DFT results

Compound & Case & Functional & Remark & Result \\
\hline
a-SiO$_{2}$ slab with 4.1 surface OH per nm² & reaction OH* + pyrrole → NC4H4* + H2O, surface cell area 1.45 nm² & rev-vdW-DF2//r2SCAN+rVV10 & r2SCAN+rVV10 missed its lab check on barriers; an approximate top, which may be no true saddle; one patch of a glass that a learned potential made; the slab has a lower form & transition-state energy (relative to the separated reactants) 0.81 eV \\
a-Al$_{2}$O$_{3}$ slab with 7.2 surface OH per nm² & reaction SiMe2(nOct)(NMe2) → SiMe2(nOct)* + NMe2* (SiMe2(nOct)(NMe2) = (dimethylamino)dimethyl(octyl)silane), surface cell area 2.22 nm² & HSE06-D3(BJ)//r2SCAN+rVV10 & r2SCAN+rVV10 missed its lab check on barriers; a lower path may exist; one patch of a glass that a learned potential made; the slab has a lower form & transition-state energy (relative to the separated reactants) 0.39 eV \\
amorphous Si3N4 with 4.3 NH2 and 4.3 NH per nm² & reaction [CHO2]* + Mo(CO)6 → [CHO2]Mo(CO)5* + CO at a full inhibitor layer of HCOOH (bound by HCOOH + NH2* → CHO2* + NH3; 4.3 per nm²), less one molecule per cell,, 1.16 nm² cell & rev-vdW-DF2//r2SCAN+rVV10 & not checked against measurements; its edge-sharing tetrahedra may be unusually reactive; one patch of a glass that a learned potential made; the slab has a lower form & transition-state energy (relative to the separated reactants) 0.74 eV; activation barrier (from the adsorbed state) 1.28 eV; reaction energy (from the separated reactants to the adsorbed products) 0.14 eV; reaction energy (from the separated reactants to the separated products) 0.36 eV \\
clean Ru(0001) surface & reaction [C2H3O2]* + HfI4 → I* + [C2H3O2]HfI3* at a full inhibitor layer of acetic acid (bound by AcOH → C2H3O2* + ½ H2; 7.6 per nm²), surface cell area 1.57 nm² & optB88-vdW//r2SCAN+rVV10 & not checked against measurements & transition-state energy (relative to the separated reactants) 1.28 eV; activation barrier (from the adsorbed state) 1.90 eV \\